Calculated properties

r2SCAN+rVV10 run on triclinic ReWCr₁₀ (P1̄, #2), under biaxial strain of +3% in the (001) plane finished: electronic DOS in a window of about ±0.4 eV centered on the Fermi energy = 0.793 states/eV per atom, strain energy = 33.64 meV atom⁻¹, average of the two in-plane principal stresses (tension taken as positive) = 14.12 GPa
GGA-PBEsol run on K2MnFeC6N6 (Fm-3m) finished: electronic DOS in a window of about ±0.4 eV centered on the Fermi energy = 0.265 states/eV per atom, spin polarisation in the vicinity of the Fermi level = -91.07 %, largest atomic spin magnetic moment = 0.800 μ_B
HSE06 hybrid DFT run on tetragonal Hf₃Ru₂Ni (I4/mmm, #139), I4/mmm atomic arrangement with 56% mixed pairs finished: electronic DOS in a window of about ±0.4 eV centered on the Fermi energy = 0.429 states/eV per atom
GGA-PBEsol run on orthorhombic Au₂CuAlTe₄ (Aem2, #39) finished: electronic DOS in a window of about ±0.4 eV centered on the Fermi energy = 0.514 states/eV per atom
r2SCAN meta-GGA run on orthorhombic NiPdPb₂O₈ (Imm2, #44) (remark: doubtful: the average over energy may be far from the value at the Fermi level itself, and can even change the other way) finished: electronic DOS in a window of about ±0.4 eV centered on the Fermi energy = 0.330 states/eV per atom
LAK run on rock-salt CoN finished: electronic DOS in a window of about ±0.4 eV centered on the Fermi energy = 0.584 states/eV per atom
optB88-vdW run on monoclinic NbMo₂Pt₂Si₆ (Cm, #8) finished: electronic DOS in a window of about ±0.4 eV centered on the Fermi energy = 0.509 states/eV per atom
HSE12s run on orthorhombic TiRuSi (Pnma, #62), under uniaxial strain of +1% in the [010] direction (remark: doubtful: the average over energy may be far from the value at the Fermi level itself, and can even change the other way) finished: electronic DOS in a window of about ±0.4 eV centered on the Fermi energy = 0.197 states/eV per atom
EV93 run on monoclinic Ba₂Ir₃O₈ (C2/m, #12) (remark: doubtful: the average over energy may be far from the value at the Fermi level itself, and can even change the other way) finished: electronic DOS in a window of about ±0.4 eV centered on the Fermi energy = 0.471 states/eV per atom
r2SCAN meta-GGA run on orthorhombic Ru₆Al₅Si (Cmmm, #65) finished: electronic DOS in a window of about ±0.4 eV centered on the Fermi energy = 0.637 states/eV per atom, Voigt–Reuss–Hill shear modulus = 122.9 GPa, Hill-averaged Young's modulus = 313.2 GPa, isotropic Poisson ratio (VRH) = 0.275, polycrystalline longitudinal sound velocity = 6.965 km s⁻¹, transverse acoustic velocity vT in polycrystalline form = 3.882 km s⁻¹
SCAN run on tetragonal Rh₃Ni₃Ru₂Al₈ (P4/mmm, #123) finished: electronic DOS in a window of about ±0.4 eV centered on the Fermi energy = 0.321 states/eV per atom
PBEsol+SOC run on tetragonal TiCoNiAl (P4₂/mmc, #131) finished: electronic DOS in a window of about ±0.4 eV centered on the Fermi energy = 0.812 states/eV per atom, total-energy difference E − E(ordered F4̄3m) = 83.45 meV atom⁻¹
HSE06 hybrid DFT run on orthorhombic ordered Ta₀.₅Nb₀.₅N (Pmm2, #25), Pmm2 atomic arrangement with 25% mixed pairs finished: electronic DOS in a window of about ±0.4 eV centered on the Fermi energy = 0.092 states/eV per atom
GGA-PBEsol run on monoclinic NbWRu₂Ni₄Si₁₀ (C2, #5), at a pressure of 4.5 GPa finished: electronic DOS in a window of about ±0.4 eV centered on the Fermi energy = 0.284 states/eV per atom
HSE06 hybrid DFT run on orthorhombic ordered Sn₀.₇₅Si₀.₇₅Ge₀.₅C (Pmm2, #25) finished: electronic DOS in a window of about ±0.4 eV centered on the Fermi energy = 0.105 states/eV per atom
LAK run on orthorhombic Ni₅Si (Cmmm, #65), FM state finished: electronic DOS in a window of about ±0.4 eV centered on the Fermi energy = 0.700 states/eV per atom, spin polarisation in the vicinity of the Fermi level = -48.58 %, largest atomic spin magnetic moment = 0.562 μ_B
DFT-LDA run on tetragonal HgInGa₄Se₈ (P4̄2m, #111), (001)-plane biaxial strain: +1%, cell clamped out of plane finished: electronic DOS in a window of about ±0.4 eV centered on the Fermi energy = 0.258 states/eV per atom
r2SCAN+rVV10 run on hexagonal YNi₄B (P6/mmm, #191), at a pressure of 10 GPa finished: electronic DOS in a window of about ±0.4 eV centered on the Fermi energy = 0.519 states/eV per atom
vdW-DF3-opt2 run on Ba6ScPbO2 (I4/mmm) finished: electronic DOS in a window of about ±0.4 eV centered on the Fermi energy = 1.123 states/eV per atom
DFT-LDA run on orthorhombic Ru₅NiAl₆ (Cmmm, #65) finished: electronic DOS in a window of about ±0.4 eV centered on the Fermi energy = 0.618 states/eV per atom
MS-PBEl run on Ru2Si3Ge (Pn-3m), on the lattice of Co2Si3Ge finished: electronic DOS in a window of about ±0.4 eV centered on the Fermi energy = 0.511 states/eV per atom
HSE06 hybrid DFT run on AmAs (R-3m) (remark: not the ground state) finished: electronic DOS in a window of about ±0.4 eV centered on the Fermi energy = 0.785 states/eV per atom, largest atomic spin magnetic moment = 6.177 μ_B
r2SCAN meta-GGA run on orthorhombic CaCoNiSi₂ (Imma, #74) finished: electronic DOS in a window of about ±0.4 eV centered on the Fermi energy = 0.561 states/eV per atom, total-energy difference E − E(ordered I4̄m2) = -11.92 meV atom⁻¹
DFT-LDA run on Mg3Y3RhCuZn (P-62m) finished: electronic DOS in a window of about ±0.4 eV centered on the Fermi energy = 0.751 states/eV per atom
WC run on trigonal CSi₃ (P3m1, #156) finished: electronic DOS in a window of about ±0.4 eV centered on the Fermi energy = 0.177 states/eV per atom
EV93 run on trigonal Nb₅WC₃N₃ (P3m1, #156) finished: electronic DOS in a window of about ±0.4 eV centered on the Fermi energy = 0.383 states/eV per atom
r2SCAN meta-GGA run on trigonal ordered Sn₁.₂₅Si₀.₇₅Pb (P3m1, #156), at a pressure of 0.5 GPa finished: electronic DOS in a window of about ±0.4 eV centered on the Fermi energy = 0.192 states/eV per atom
HSE03 run on tetragonal Ba₄Zn₆TlInSn₈ (I4̄2m, #121) (remark: doubtful) finished: electronic DOS in a window of about ±0.4 eV centered on the Fermi energy = 0.212 states/eV per atom
HSE06 hybrid DFT run on YZnPb (P63/mmc), -0.75% biaxial strain in the (11-20) plane finished: electronic DOS in a window of about ±0.4 eV centered on the Fermi energy = 0.138 states/eV per atom
GGA-PBEsol run on tetragonal Mn₈Co₁₀NiPd (I4/mmm, #139), under biaxial strain of +1.2% in the (001) plane finished: electronic DOS in a window of about ±0.4 eV centered on the Fermi energy = 1.155 states/eV per atom, spin polarisation in the vicinity of the Fermi level = 24.07 %, largest atomic spin magnetic moment = 2.720 μ_B, strain energy = 2.506 meV atom⁻¹, average of the two in-plane principal stresses (tension taken as positive) = 3.029 GPa
r2SCAN meta-GGA run on tetragonal YZr₄O₁₀ (I4/m, #87) finished: electronic DOS in a window of about ±0.4 eV centered on the Fermi energy = 0.515 states/eV per atom
GGA-PBEsol run on ZrMn2Pd9 (P4/mmm), +2.4% uniaxial strain along [100], other dimensions held finished: electronic DOS in a window of about ±0.4 eV centered on the Fermi energy = 0.752 states/eV per atom, spin polarisation in the vicinity of the Fermi level = 9.02 %, largest atomic spin magnetic moment = 3.854 μ_B, strain energy = 6.091 meV atom⁻¹, axial stress under uniaxial loading (tensile positive) = 5.512 GPa